{"formula": "TlNp2Cl7", "sg": "C2/m", "xc": "r2SCAN+U", "electrons per atom (filled shells, Tl 6s)": 2.0, "band centre from the valence band top (filled shells, Tl 6s) [eV]": -4.62, "electrons per atom (filled shells, Tl 6p)": 0.5, "electrons per atom (filled shells, Np 6d)": 1.6, "electrons per atom (filled shells, Np 5f)": 4.2, "band centre from the valence band top (filled shells, Np 5f) [eV]": -0.38}
{"formula": "Ir5ZnAl4", "sg": "P4/mmm", "xc": "r²SCAN", "electrons per atom (filled shells, Ir 5d)": 8.2, "band centre from the Fermi level (filled shells, Ir 5d) [eV]": -3.58, "electrons per atom (filled shells, Zn 3d)": 10, "band centre from the Fermi level (filled shells, Zn 3d) [eV]": -7.26, "electrons per atom (filled shells, Al 3p)": 2.2, "band centre from the Fermi level (filled shells, Al 3p) [eV]": -5.30}
{"formula": "Na3NpO6H2", "sg": "Fdd2", "xc": "r²SCAN", "electrons per atom (filled shells, Np 6d)": 1.8, "band centre from the valence band top (filled shells, Np 6d) [eV]": -3.03, "electrons per atom (filled shells, Np 5f)": 3.6, "band centre from the valence band top (filled shells, Np 5f) [eV]": -1.69, "electrons per atom (filled shells, O 2p)": 4.7, "band centre from the valence band top (filled shells, O 2p) [eV]": -1.88}
{"formula": "HgHo2O4", "sg": "C2/m", "xc": "r²SCAN", "electrons per atom (filled shells, Ho 5d)": 1.2, "band centre from the valence band top (filled shells, Ho 5d) [eV]": -2.36, "electrons per atom (filled shells, Hg 5d)": 9.6, "band centre from the valence band top (filled shells, Hg 5d) [eV]": -6.04, "electrons per atom (filled shells, O 2p)": 5.0, "band centre from the valence band top (filled shells, O 2p) [eV]": -1.73}
{"formula": "SnTlK2Br6", "sg": "P21/c", "xc": "r2SCAN+rVV10", "electrons per atom (filled shells, K 3p)": 6.0, "band centre from the Fermi level (filled shells, K 3p) [eV]": -13.61, "electrons per atom (filled shells, Tl 6s)": 1.9, "band centre from the Fermi level (filled shells, Tl 6s) [eV]": -4.53, "electrons per atom (filled shells, Tl 6p)": 0.9, "electrons per atom (filled shells, Sn 5s)": 1.6}
{"formula": "NiGeAs4", "sg": "P21/c", "xc": "r²SCAN", "electrons per atom (filled shells, Ni 3d)": 8.7, "band centre from the Fermi level (filled shells, Ni 3d) [eV]": -2.79, "electrons per atom (filled shells, Ge 4s)": 1.4, "band centre from the Fermi level (filled shells, Ge 4s) [eV]": -8.93, "electrons per atom (filled shells, Ge 4p)": 2.5, "electrons per atom (filled shells, As 4s)": 1.7}
{"formula": "Ga4Cu4Hf3", "sg": "Immm", "xc": "r²SCAN", "electrons per atom (filled shells, Ga 4p)": 2.7, "band centre from the Fermi level (filled shells, Ga 4p) [eV]": -2.91}
{"formula": "ScYTe2", "sg": "R-3m", "xc": "r2SCAN+rVV10", "electrons per atom (filled shells, Y 4d)": 2.3, "electrons per atom (filled shells, Sc 3d)": 2.0, "band centre from the Fermi level (filled shells, Sc 3d) [eV]": -2.72, "electrons per atom (filled shells, Te 5s)": 1.6, "band centre from the Fermi level (filled shells, Te 5s) [eV]": -13.00, "electrons per atom (filled shells, Te 5p)": 4.6}
{"formula": "MnZn3O4", "sg": "I-42m", "xc": "r2SCAN+U", "electrons per atom (filled shells, Zn 3d)": 9.9, "band centre from the valence band top (filled shells, Zn 3d) [eV]": -5.22, "electrons per atom (filled shells, Mn 3d)": 5.2, "band centre from the valence band top (filled shells, Mn 3d) [eV]": -2.24, "electrons per atom (filled shells, O 2p)": 5.4, "band centre from the valence band top (filled shells, O 2p) [eV]": -3.63}
{"formula": "C15H13FN2O", "sg": "C2", "xc": "r2SCAN+rVV10", "electrons per atom (filled shells, N 2p)": 3.8, "band centre from the valence band top (filled shells, N 2p) [eV]": -4.07, "electrons per atom (filled shells, F 2p)": 5.3, "band centre from the valence band top (filled shells, F 2p) [eV]": -5.68}
{"formula": "HgF", "sg": "I4/mmm", "xc": "r2SCAN+rVV10", "electrons per atom (filled shells, Hg 5d)": 9.9, "band centre from the valence band top (filled shells, Hg 5d) [eV]": -4.96, "electrons per atom (filled shells, F 2p)": 5.7, "band centre from the valence band top (filled shells, F 2p) [eV]": -3.29}
{"formula": "InCu2Si", "sg": "P21/m", "xc": "r²SCAN", "electrons per atom (filled shells, Si 3p)": 3.1, "band centre from the Fermi level (filled shells, Si 3p) [eV]": -3.80}
{"formula": "Ta2CrSeS5", "sg": "Cm", "xc": "r2SCAN+rVV10", "electrons per atom (filled shells, Cr 3d)": 4.9, "band centre from the Fermi level (filled shells, Cr 3d) [eV]": -2.58, "electrons per atom (filled shells, Ta 5d)": 3.8, "electrons per atom (filled shells, Se 4p)": 4.3, "band centre from the Fermi level (filled shells, Se 4p) [eV]": -3.08, "electrons per atom (filled shells, S 3p)": 4.4}
{"formula": "LiEu2Al(CN2)4", "sg": "C2/c", "xc": "r²SCAN", "electrons per atom (filled shells, C 2p)": 1.9, "band centre from the valence band top (filled shells, C 2p) [eV]": -7.82, "electrons per atom (filled shells, N 2p)": 4.0, "band centre from the valence band top (filled shells, N 2p) [eV]": -6.39}
{"formula": "C18H8N4O2", "sg": "C2/m", "xc": "r2SCAN+rVV10", "electrons per atom (filled shells, C 2p)": 2.6, "band centre from the valence band top (filled shells, C 2p) [eV]": -5.20, "electrons per atom (filled shells, H 1s)": 0.7, "band centre from the valence band top (filled shells, H 1s) [eV]": -5.88, "electrons per atom (filled shells, O 2p)": 4.6, "band centre from the valence band top (filled shells, O 2p) [eV]": -3.31}
{"formula": "Tl3NaCs2Cl6", "sg": "C2/m", "xc": "r2SCAN+rVV10", "electrons per atom (filled shells, Cs 5p)": 6.0, "band centre from the valence band top (filled shells, Cs 5p) [eV]": -6.70, "electrons per atom (filled shells, Tl 6s)": 1.9, "band centre from the valence band top (filled shells, Tl 6s) [eV]": -3.06, "electrons per atom (filled shells, Tl 6p)": 0.8, "electrons per atom (filled shells, Cl 3p)": 5.6}
{"formula": "C7H5Br2NO2", "sg": "P-1", "xc": "r2SCAN+rVV10", "electrons per atom (filled shells, N 2p)": 3.2, "band centre from the valence band top (filled shells, N 2p) [eV]": -5.01, "electrons per atom (filled shells, Br 4p)": 5.0, "band centre from the valence band top (filled shells, Br 4p) [eV]": -2.65}
{"formula": "Ni2ZnSbO6", "sg": "R3", "xc": "r2SCAN+U", "electrons per atom (filled shells, Sb 5p)": 1.0, "band centre from the Fermi level (filled shells, Sb 5p) [eV]": -5.60, "electrons per atom (filled shells, O 2p)": 5.1, "band centre from the Fermi level (filled shells, O 2p) [eV]": -3.67}
{"formula": "AlIr5Sc2B2", "sg": "P4/mbm", "xc": "r²SCAN", "electrons per atom (filled shells, B 2p)": 2.6, "band centre from the Fermi level (filled shells, B 2p) [eV]": -5.52}
{"formula": "Ir6Ni5Co", "sg": "Immm", "xc": "r²SCAN", "electrons per atom (filled shells, Co 3d)": 7.6, "band centre from the Fermi level (filled shells, Co 3d) [eV]": -3.42, "electrons per atom (filled shells, Ni 3d)": 8.7, "band centre from the Fermi level (filled shells, Ni 3d) [eV]": -2.31, "electrons per atom (filled shells, Ir 5d)": 8.0, "band centre from the Fermi level (filled shells, Ir 5d) [eV]": -3.60}
{"formula": "Nb5TaC4", "sg": "C2/m", "xc": "r²SCAN", "electrons per atom (filled shells, Ta 5d)": 3.7, "electrons per atom (filled shells, Nb 4d)": 4.0, "band centre from the Fermi level (filled shells, Nb 4d) [eV]": -3.02, "electrons per atom (filled shells, C 2p)": 3.2, "band centre from the Fermi level (filled shells, C 2p) [eV]": -4.56}
{"formula": "MnZn2MgO4", "sg": "I-42m", "xc": "r2SCAN+U", "electrons per atom (filled shells, Zn 3d)": 9.9, "band centre from the valence band top (filled shells, Zn 3d) [eV]": -5.09, "electrons per atom (filled shells, Mn 3d)": 5.2, "band centre from the valence band top (filled shells, Mn 3d) [eV]": -2.07, "electrons per atom (filled shells, O 2p)": 5.4, "band centre from the valence band top (filled shells, O 2p) [eV]": -3.27}
{"formula": "AlBiBa2S5", "sg": "Pnma", "xc": "r2SCAN+rVV10", "electrons per atom (filled shells, Ba 5p)": 6.0, "band centre from the valence band top (filled shells, Ba 5p) [eV]": -11.66, "electrons per atom (filled shells, Bi 6s)": 1.9, "band centre from the valence band top (filled shells, Bi 6s) [eV]": -9.57, "electrons per atom (filled shells, Bi 6p)": 2.2, "electrons per atom (filled shells, Al 3p)": 1.8}
{"formula": "CrAsO4", "sg": "Cmmm", "xc": "r2SCAN+U", "electrons per atom (filled shells, O 2p)": 4.9, "band centre from the valence band top (filled shells, O 2p) [eV]": -4.05}